Crystal	System	Theory	Remark	Result
hydrogen-passivated (2×1) reconstruction of the silicon (001) surface, outside the reaction site	reaction SiHCl3(g) → SiHCl2* + Cl* (dissociative adsorption) at neighbouring atoms of two dimers in one row (bare Si and bare Si), 2.36 nm² cell	transition-state theory on HSE06-D3(BJ)//r2SCAN+rVV10	r2SCAN+rVV10 missed its lab check on barriers	log10 of the rate of crossing the barrier in s⁻¹ (from the gas at 1 Torr, per free site, 400 °C) 2.6; log10 of the rate of crossing the barrier in s⁻¹ (from the gas at 1 Torr, per free site, 600 °C) 2.4; log10 of the rate of crossing the barrier in s⁻¹ (from the gas at 1 Torr, per free site, 800 °C) 2.4; log10 of the rate of crossing the barrier in s⁻¹ (from the gas at 1 Torr, per free site, 1000 °C) 2.3; log10 of the rate constant of crossing the barrier in s⁻¹ (from the adsorbed state, 400 °C) 9.5; log10 of the rate constant of crossing the barrier in s⁻¹ (from the adsorbed state, 600 °C) 10.1
α-cristobalite SiO2(101) with single silanols (one OH per surface Si) at 4.9 per nm²	reaction O-H* + HfBr4 → O-HfBr3* + HBr (first ligand exchange), 1.63 nm² cell	transition-state theory on ωB97M-V//r2SCAN+rVV10	r2SCAN+rVV10 missed its lab check on barriers; a lower path may exist	log10 of the rate of crossing the barrier in s⁻¹ (from the gas at 1 Torr, per free site, 200 °C) 3.8; log10 of the rate of crossing the barrier in s⁻¹ (from the gas at 1 Torr, per free site, 300 °C) 3.0; log10 of the rate of crossing the barrier in s⁻¹ (from the gas at 1 Torr, per free site, 400 °C) 2.5; log10 of the rate constant of crossing the barrier in s⁻¹ (from the adsorbed state, 100 °C) 3.1; log10 of the rate constant of crossing the barrier in s⁻¹ (from the adsorbed state, 200 °C) 5.1; log10 of the rate constant of crossing the barrier in s⁻¹ (from the adsorbed state, 300 °C) 6.4
hydrogen-passivated (2×1) reconstruction of the silicon (001) surface, outside the reaction site	reaction H2O(g) → OH* + H* (dissociative adsorption; OH goes to the Si atom and H to the Ge atom) at the two atoms of one dimer (bare Si and bare Ge), 2.36 nm² cell	transition-state theory on HSE06-D3(BJ)//r2SCAN+rVV10	r2SCAN+rVV10 missed its lab check on barriers	log10 of the rate of crossing the barrier in s⁻¹ (from the gas at 1 Torr, per free site, 400 °C) 4.8; log10 of the rate of crossing the barrier in s⁻¹ (from the gas at 1 Torr, per free site, 600 °C) 4.2; log10 of the rate of crossing the barrier in s⁻¹ (from the gas at 1 Torr, per free site, 800 °C) 3.9; log10 of the rate of crossing the barrier in s⁻¹ (from the gas at 1 Torr, per free site, 1000 °C) 3.8; log10 of the rate constant of crossing the barrier in s⁻¹ (from the adsorbed state, 400 °C) 10.1; log10 of the rate constant of crossing the barrier in s⁻¹ (from the adsorbed state, 600 °C) 10.6
4H-SiC(0001) with single-bilayer steps and hydrogen passivation everywhere but the reaction site	reaction SiH2Cl2(g) → SiHCl2* + H* (dissociative adsorption) at two neighbouring atoms of a step's edge (bare C and bare C), 2.62 nm² cell	transition-state theory on r2SCAN+rVV10	this method missed its lab check on barriers; a spin crossing wasn't calculated	log10 of the rate of crossing the barrier in s⁻¹ (from the gas at 1 Torr, per free site, 1100 °C) 2.7; log10 of the rate of crossing the barrier in s⁻¹ (from the gas at 1 Torr, per free site, 1350 °C) 2.8; log10 of the rate of crossing the barrier in s⁻¹ (from the gas at 1 Torr, per free site, 1600 °C) 2.9
H-covered Ge(001)-2×1	reaction Si2H6(g) + H* → SiH3* + SiH4(g) (exchange with a surface group; the two bonds swap partners) at a surface Ge atom, 2.56 nm² cell	transition-state theory on RPBE//r2SCAN+rVV10	not checked against measurements	log10 of the rate of crossing the barrier in s⁻¹ (from the gas at 1 Torr, per free site, 300 °C) -19.1; log10 of the rate of crossing the barrier in s⁻¹ (from the gas at 1 Torr, per free site, 400 °C) -15.8; log10 of the rate of crossing the barrier in s⁻¹ (from the gas at 1 Torr, per free site, 500 °C) -13.3
β-Si3N4(0001), surface coverage 6.0 NH2 nm⁻² and 6.0 NH nm⁻²	reaction N-H* + HfI4 → N-HfI3* + HI (first ligand exchange), 1.50 nm² cell	transition-state theory on rev-vdW-DF2//r2SCAN+rVV10	r2SCAN+rVV10 missed its lab check on barriers; a lower path may exist; the products lie above the transition state	log10 of the rate of crossing the barrier in s⁻¹ (from the gas at 1 Torr, per free site, 200 °C) 3.6; log10 of the rate of crossing the barrier in s⁻¹ (from the gas at 1 Torr, per free site, 300 °C) 2.7; log10 of the rate of crossing the barrier in s⁻¹ (from the gas at 1 Torr, per free site, 400 °C) 2.1